Calculated properties

Compound	System	Functional	Remark	Result
COOH on the (10-15) surface of ruthenium precovered with 8.9 oxygen atoms per nm²	1.35 nm² cell	rev-vdW-DF2	the search may have missed a lower arrangement of the layer	net QTAIM charge on the adsorbate -0.15 e; change in work function due to adsorption 0.05 eV; largest harmonic frequency of the adsorbed species 3498 cm^-1
amorphous SiO2 with a surface OH density of 4.1 nm⁻²	band of the rock of CH3 bonded to C (mixed with the C-C stretch of CH3 bonded to C; the 2nd highest in wavenumber of 3 such; one mode per cell) at the reacting site after the step O-H* + SiMe3(OEt) → O-SiMe2(OEt)* + CH4, 1.5 nm² cell	r2SCAN+rVV10	not checked against measurements; one small patch, and a learned potential made the glass; the product may have lower forms	surface-normal component of the infrared intensity per cell 8.7 km/mol
diffusion of carbon in bulk rhodium	-	RPBE+D4	the same calculation in r2SCAN missed its lab check	excess energy of C on a substitutional site over the most favorable C configuration there 2.13 eV; relative energy of interstitial C, referenced to the most stable C state there 0.00 eV
MoO2I2 on the (321) surface of molybdenum precovered with 5.4 iodine atoms per nm²	1.11 nm² cell	RPBE//rev-vdW-DF2	the same calculation in rev-vdW-DF2 missed its lab check on clean surfaces; the layer rearranges into a higher form than its reference, and a lower one may exist	binding energy to the surface (negative if bound) -1.03 eV
amorphous In-Ga-Zn oxide (In:Ga:Zn = 2:1:3)	O atom (bonded to 1 In, 1 Ga and 1 Zn; 3.33 Å from the defect) at an O vacancy holding one H (charge +1; as H on metal; the missing O was bonded to 2 In and 2 Zn; nearest metals Zn at 2.0 Å, In at 2.1 Å, In at 2.4 Å, Zn at 2.5 Å and Zn at 3.5 Å)	r2SCAN meta-GGA	not checked against measurements; a learned potential made the glass; without the cell's charged background, about 0.2 eV higher per unit of positive charge; with the core hole its sign may differ	initial-state oxygen 1s core-electron binding energy minus its mean value in the film without defects -0.01 eV; initial-state contribution to the O 1s binding energy shift, referenced to the same atom with no defect present 0.07 eV
monoclinic HfO2	Y-on-Hf substitution complexed with a Sn-on-Hf substitution, charge +1, spin 1, about C1 symmetry, nucleus: Y with 7 O at 2.20 to 2.38 Å, part of the defect, 2.25 Å from the atom with the most spin	DD-PBE0 on HSE06 geometries	-	atomic spin population (Voronoi partitioning) 0.005 electrons
low-density a-InGaZnO4 (5.53 g/cm³) with interstitial H	168-atom sample no. 2	r2SCAN + transition-state theory	a learned potential made the glass; not checked against measurements	H/D diffusivity ratio, DH/DD, at 100 °C 3.0; H/D diffusivity ratio, DH/DD, at 200 °C 2.4; H/D diffusivity ratio, DH/DD, at 300 °C 2.0
antipolar o-ZrO2 (Pbca) with 6.25% of cation sites occupied by La and 6.25% by Nb	clamped to the polar phase's (001) plane at 0% biaxial strain, in its own lowest orientation, one quasi-random Zr28La2Nb2O64 cell	HSE06 on r2SCAN+rVV10 geometries	not checked against measurements	energy of the highest filled state with respect to the polar Pca2_1 film's, with the anions as the alignment reference -0.05 eV; conduction-band offset relative to the polar Pca21 film (anion-aligned) -0.10 eV
surface reaction SiHCl3* → SiHCl2* + Cl* on silicon-terminated NiSi2(111) precovered with 1.7 PF3/nm²	1.15 nm² cell	harmonic transition-state theory on r2SCAN+rVV10//rev-vdW-DF2	the same calculation in rev-vdW-DF2 missed its lab check on clean surfaces' barriers; DFT didn't follow the whole path	log10(kf/s⁻¹) at 200 °C 6.3; log10(kf/s⁻¹) at 300 °C 7.4; log10(kf/s⁻¹) at 400 °C 8.1; decadic logarithm of the reactive sticking coefficient at 300 °C in the absence of blocking by the layer -5.1
clean mixed-dimer GaP(001)-2×4	reaction Sb(CH3)3(g) → Sb(CH3)2* + CH3* (dissociative adsorption; Sb(CH3)2 goes to the P atom and CH3 to the Ga atom) at the two atoms of one dimer (bare Ga and bare P), 2.36 nm² cell	HSE06-D3(BJ)//r2SCAN+rVV10	r2SCAN+rVV10 missed its lab check on barriers	activation energy Ea measured from the adsorbed state 1.62 eV; barrier height measured from the separated reactants 0.50 eV; barrier ΔE‡ to the back reaction 1.97 eV
amorphous multicomponent oxide with In, Ga and Zn cations in a mole ratio of 4:2:3	O atom (bonded to 3 In and 1 Zn; 3.71 Å from the defect) at an O vacancy with one H 2.2 Å away (charge -1; as H on metal; the missing O was bonded to 1 In, 1 Ga and 2 Zn; the metals nearest to the vacant site are Zn at 1.4 Å, Ga at 1.5 Å, Zn at 2.0 Å, In at 2.4 Å and Zn at 3.4 Å)	r2SCAN meta-GGA	not checked against measurements; a learned potential made the glass; it may ionize in a larger cell; metals trap two of the electrons, and in HSE06 such forms are almost never as stable as charge +1; without the cell's charged background, about 0.2 eV higher per unit of positive charge; with the core hole its sign may differ	initial-state oxygen 1s core-electron binding energy minus its mean value in the film without defects 0.13 eV; initial-state contribution to the O 1s binding energy shift, referenced to the same atom with no defect present -0.20 eV
amorphous In-Zn-O with In:Zn = 1:2	O atom (bonded to 2 In and 2 Zn at 1.89 to 2.33 Å), defect-free, quenched sample 7	LAK on r2SCAN geometries	such values missed their lab check; a learned potential made the glass	electric quadrupole coupling constant C_Q of the O-17 nucleus 1.89 MHz